Calculated properties

[GFN1-xTB (tight binding)] ordered GaSb0.25As0.75 (P-43m): volume = 25.3 Å³/atom
[GGA-PBEsol] BSbO4 (I41/amd): static dielectric constant = 12.2
[GGA-PBEsol] CdFe2O4 (I41/amd), +1% biaxial strain in the (001) plane: net magnetic moment = 0.00 μB/atom
[GFN1-xTB (tight binding)] AlB6N7 (Fmm2): volume = 10.2 Å³/atom
[GGA-PBE] TaMoC2 (R-3m): density of states within about 0.2 eV of the Fermi level = 0.450 states/eV per atom, mean Fermi velocity = 5.687 10⁵ m/s
[GGA-PBE] ordered Al0.2Sc0.8N (R-3m), +1% (0001) biaxial strain: energy relative to the unstrained cell = 3.272 meV/atom, mean in-plane stress, positive in tension = 4.754 GPa
[GGA-PBE] ordered Cs2Hg0.5Cd0.5Te (R-3m), -1% (0001) biaxial strain (remark: doubtful): hole mass (harmonic mean over directions) = 0.823 m_e
[PET-OMAD-S+D3(BJ) (machine-learned potential)] In3PAsSb (Imm2) (remark: without LO-TO splitting): highest zone-center phonon frequency = 302 cm-1
[DFT-LDA] SnSi2O6 (C222): formation energy = -2.51 eV/atom
[r2SCAN+D3(BJ)] chalcopyrite CuGaSe2, +3% (001) biaxial strain (remark: without LO-TO splitting): highest zone-center phonon frequency = 243 cm-1; vs observed: unstrained CuGaSe2 (chalcopyrite, I-42d): highest zone-centre phonon 273 cm⁻¹ (single crystal, E mode, Raman)
[DFT-LDA] cubic GaN, +2.4% (001) biaxial strain: calculated band gap = 1.51 eV; vs observed: unstrained GaN (cubic, F-43m): band gap 3.3 eV
[GGA-PBEsol] NdIr3B2 (P6/mmm): lattice constant a = 5.627 Å, lattice constant c = 2.909 Å, density = 15.46 g/cm³, mean distance to the nearest neighbour = 2.302 Å, shortest distance from B to its first shell of neighbours = 2.180 Å, longest distance from B to its first shell of neighbours = 2.180 Å
[GGA-PBE] LuLaIr6B4 (P6/mmm): density of states within about 0.4 eV of the Fermi level = 0.359 states/eV per atom
[GGA-PBE] ferrite (Fe), starting from a body-centered cubic lattice (remark: doubtful): energy relative to the hcp structure = -87.69 meV/atom
[GGA-PBE] MnRuCo2Pt2Ni2 (P4/mmm), -2.4% biaxial strain in the (001) plane: volume = 12.6 Å³/atom
[PBE+D3(BJ)] ZrSSe (P3m1): elastic constant C33 = 42.49 GPa, elastic constant C44 = 7.72 GPa
[GGA-PBE] SiC (R-3m): calculated band gap = 0.43 eV; vs observed: SiC (6H, P63mc): band gap 3.0 eV (298 K)
[MACE-MPA-0 (machine-learned potential)] Si2P2O (Cmc21), -1% (001) biaxial strain: energy relative to the unstrained cell = 1.583 meV/atom, mean in-plane stress, positive in tension = -1.373 GPa
[GGA-PBE] RuCo4Si10 (I4/mmm), -1% biaxial strain in the (001) plane: lattice constant a = 3.739 Å, lattice constant c = 28.28 Å, density = 5.189 g/cm³, mean distance to the nearest neighbour = 2.320 Å, shortest distance from Si to its first shell of neighbours = 2.301 Å, longest distance from Si to its first shell of neighbours = 2.721 Å
[MACE-MPA-0 (machine-learned potential)] ordered Cs0.5Li0.5NbO3 (P4/mmm): formation energy = -2.39 eV/atom
[HSEsol] PbTiTe3, sheet (remark: doubtful: this k-mesh is coarse for a metal): work function = 5.25 eV
[revPBE] Sr2HfSnO6 (P4/mmm): calculated band gap = 3.39 eV
[TPSS] PdAuBi8 (C222): density of states within about 0.2 eV of the Fermi level = 0.584 states/eV per atom
[HSE06@PBE] ordered Sn0.5Ge0.5O (Cm): calculated smallest direct gap = 2.921 eV